Simulation summary

CoPtCu<sub>2</sub> in P4mm, Ir<sub>Pt</sub>, 1 in 8; r2SCAN meta-GGA; substitution energy E<sub>sub</sub> 0.54 eV
Ba7Al13 in P-3m1, Si substituting for Al (6-fold site), 1 in 26; DFT (PBEsol); substitution energy E<sub>sub</sub> -0.14 eV
BaTa2O6 in C2/m, Nb substituting for Ta, 1 in 12; HSE06 hybrid DFT (remark: doubtful: two programs disagree under PBEsol); substitution energy E<sub>sub</sub> 0.56 eV
Ca<sub>2</sub>Cu<sub>3</sub>InGa<sub>4</sub> in P-4m2, Pb<sub>In</sub>, 1 in 4; r²SCAN+rVV10; substitution energy E<sub>sub</sub> 0.51 eV
L12 PtCu<sub>3</sub>, Ti<sub>Pt</sub>, 1 in 8; r2SCAN meta-GGA; substitution energy E<sub>sub</sub> 0.56 eV
rhombohedral elemental bismuth in R-3m, Rh<sub>Bi</sub>, 1 in 32; DFT (PBEsol); substitution energy E<sub>sub</sub> 0.62 eV
Rh<sub>7</sub>In in Fm-3m, Cd<sub>In</sub>, 1 in 4; MS0 (remark: doubtful: it includes the strain energy of another functional's geometry); substitution energy E<sub>sub</sub> 1.12 eV
LaIrSn in P31m, In<sub>Sn</sub>, 1 in 9; DFT (PBEsol); substitution energy E<sub>sub</sub> 0.54 eV